DFT results

NiPdCuIn in Pmmm, no. 47, (111) surface, nonmagnetic calculation by r2SCAN → work function 4.65 eV
RuC2O2Cl2 in C2/c by r2SCAN → calculated Eg 2.98 eV
alpha-iron sesquioxide by PBEsol → D_calc 5.56 g/cm3, signed distance to the hull of all other phases (positive above) -32 meV/atom [measured: density = 5.26 g/cm³ (hematite, specific gravity)]
FeRuP in P-62m, no. 189 by r2SCAN → total magnetic moment per atom 1.01 μ_B/atom